DFT results

compound & theory & remark & result \\
\hline
CdTe(001) covered by Ga & r2SCAN with HSE06 band edges & this method failed a lab check: a barrier's change between two contacts on one III–V crystal; this method failed a lab check: a barrier's change between two nitrides or other such compounds on Si or Ge & φBn 0.25 eV; φBp 1.00 eV \\
tetragonal ThSiO4(100) with a cubic La(111) overlayer & r2SCAN+rVV10 & this method failed a lab check: work of separation & W_sep 1.46 J m-2 \\
Si(111) covered by C49-TiSi2, with segregated Te & r2SCAN with HSE06 band edges & this method failed its lab check & φBn 0.36 eV; φBp 0.76 eV \\
monoclinic Ag2SiS3(001) with a cubic ErSb(100) overlayer & r2SCAN+rVV10 & - & shortest distance across the interface 2.69 angstrom; dipole-induced potential shift at the interface -0.30 eV \\
tetragonal AgGaS2(110) with a W(110) (Im-3m) overlayer & r2SCAN+rVV10 & this method failed a lab check: work of separation & W_sep 2.76 J m-2 \\
orthorhombic NiSb2(101) with a cubic Cr(100) overlayer & r2SCAN+rVV10 & - & W_sep 2.27 J m-2; shortest distance across the interface 2.60 angstrom; contact potential -0.90 eV \\
tetragonal CdSnAs2(110)/tetragonal InGaSb2(112) [zincblende (110)] heterojunction, fit 2 & r2SCAN+rVV10 with HSE06 band edges & not checked against measurements & valence band offset of the film with respect to the substrate -0.52 eV; conduction band offset of the film with respect to the substrate -0.44 eV \\
largely disordered Sr3Nb on amorphous HfO2 & r2SCAN & a learned potential made the glass & vacuum WF of the gate electrode with the dielectric removed 2.704 eV; ideal work of separation with unrelaxed surfaces 3.011 J m-2 \\